Simulation summary

Within HSE, TlGa₃Te₄S₄ (P1, no. 1) is found to have an atomic volume of 28.6 Å3/atom.
Within PET-MAD-S 1.6 (machine-learned potential), Mg₂Cd₅STe₆ (R3m, no. 160) (biaxially strained by +2.4% in the (0001) plane) (remark: without LO-TO splitting) is found to have a highest Γ-point phonon frequency of 355 cm^-1.
silver aluminium sulfide (AgAlS₂) (P3m1, no. 156) (under biaxial strain of +3% in the (0001) plane, other dimensions fixed) was studied in r²SCAN, where its strain energy E_s equals 18.25 meV per atom and its mean in-plane stress (negative in compression) equals 4.971 GPa.
Within HSE, La₂Rh (R-3m, no. 166) is found to have a formation enthalpy of -0.69 eV atom⁻¹.
Mg₃Zr₂ (R-3m, no. 166) (biaxially strained by +2% in the (0001) plane) was studied in PET-MAD-S 1.6 (machine-learned potential), where its strain energy E_s equals 6.010 meV per atom and its mean in-plane stress (negative in compression) equals 2.053 GPa.
InBPSb (R3m) was studied in vdW-DF-cx, where its density of electronic states g(E) within roughly 0.2 eV on either side of the Fermi level equals 0.235 states/eV per atom.
Within PET-OMat-S (machine-learned potential), BeHgS₂ (Cm, no. 8) (biaxially strained by +0.75% in the (001) plane) is found to have a strain energy E_s of 0.683 meV per atom and a mean in-plane stress (negative in compression) of 0.740 GPa.
In₃GaP₃As (Amm2, no. 38) (biaxially strained by +3% in the (001) plane) was studied in LDA (remark: doubtful: the gap is so narrow that the bands may be crossed or inverted), where its calculated minimum direct band gap equals 0.120 eV.
Sr4SbCl5 (Immm) was studied in rMS-RPBEl (remark: doubtful), where its m_h* (harmonic average over directions) equals 0.691 m_0.
MnRhPtAl (F-43m, no. 216) was studied in r²SCAN, where its crystallographic density D_x equals 11.20 g cm⁻³, its average distance from each atom to its closest neighbor equals 2.635 angstrom, its a-axis lattice constant equals 6.084 angstrom and its mean bond length between the Rh site and its 8 nearest neighbours equals 2.635 angstrom.
Within GGA-PBEsol, Sc₂InAlN₄ (P3m1, no. 156) is found to have a θ_D^el of 471.6 K.
Within r2SCAN+D3(BJ), NaLiCdSiS2Se2 (P1) is found to have a formation enthalpy of -1.03 eV atom⁻¹.
Within GGA-PBEsol, TlAsTe₂ (R3m, no. 160) is found to have a bulk modulus B_0 of 39 GPa.
Within PBEsol+SOC, Ta₂Ti₃C₂N₃ (P-6m2, no. 187) is found to have a net spin moment of 0.05 μ_B/atom.
VGeSb (I4mm) (on the lattice of VGeAs) was studied in HSEsol, where its calculated electronic band gap equals 0.00 eV.
La₂NbAsO₈ (I-4m2, no. 119) (under biaxial strain of +2% in the (100) plane, other dimensions fixed) was studied in evGW@r2SCAN, where its calculated minimum direct band gap equals 7.777 eV.
Au2SnIn (Fm-3m) was studied in PET-OMat-S (machine-learned potential) (remark: without LO-TO splitting), where its highest Γ-point phonon frequency equals 86 cm^-1.
Within mBJ, NaK₃ZrSe₄ (P-43m, no. 215) (keeping the NaAg₃ZrSe₄ lattice) is found to have a calculated electronic band gap of 2.12 eV.
Hg₂Zn₃Se₄Te (R3m, no. 160) was studied in r²SCAN (remark: without LO-TO splitting), where its highest Γ-point phonon frequency equals 229 cm^-1.
KOsF6 (R-3) was studied in GGA-PBEsol (remark: without LO-TO splitting), where its highest Γ-point phonon frequency equals 667 cm^-1.
CaY₂InO (P4/mmm, no. 123) was studied in LDA, where its lowest optical-branch frequency at the BZ center (negative for an imaginary mode) equals 112.9 cm^-1.
Within TASK, Al₂Ga₂TeSSe₄ (Pm, no. 6) is found to have an electron band mass of 0.23 m_0.
Within r²SCAN, Ti₂WNi (Fm-3m, no. 225) (uniaxially strained by +1% along [001]) is found to have a lowest optical-branch frequency at the BZ center (negative for an imaginary mode) of 188.8 cm^-1.
CdBe₅S₅Se (P3m1, no. 156) was studied in HSE, where its calculated minimum direct band gap equals 2.864 eV and its m_h* (harmonic average over directions) equals 0.652 m_0.
Within TM, Y₂SbTe (P4/mmm, no. 123) is found to have a formation enthalpy of -1.37 eV atom⁻¹.
Within r²SCAN, AgCoS2 (R-3m) is found to have an a-axis lattice constant of 3.349 angstrom, a length of lattice vector c of 21.20 angstrom, a crystallographic density D_x of 5.586 g cm⁻³, an average distance from each atom to its closest neighbor of 2.283 angstrom and an average bond length from S to its 4 closest atoms of 2.283 angstrom.
Within HSE03, BaHOAt (C2/m) is found to have an electron band mass of 0.29 m_0.
Within r²SCAN, CdSnS2 (C2/m) (+2.4% biaxial strain in the (001) plane) is found to have a strain energy E_s of 8.832 meV per atom and a mean in-plane stress (negative in compression) of 2.541 GPa.
LuScTi₄Co₆ (I4/mmm, no. 139) was studied in PBEsol+SOC, where its density of electronic states g(E) within roughly 0.4 eV on either side of the Fermi level equals 0.924 states/eV per atom, its maximum site-projected spin moment equals 0.758 Bohr magnetons and its maximum absolute local orbital moment equals 0.036 Bohr magnetons.
Ta₂NbWRu₂ (Cmmm, no. 65) was studied in MACE-MPA-0 (machine-learned potential), where its atomic volume equals 16.3 Å3/atom.
Within GGA-PBEsol, Zr₆InGa₂N₃ (C2/m, no. 12) is found to have a formation enthalpy of -1.22 eV atom⁻¹.
Within GGA-PBEsol, InGa2Al2N5 (Cm) (remark: doubtful) is found to have a m_h* (harmonic average over directions) of 0.955 m_0.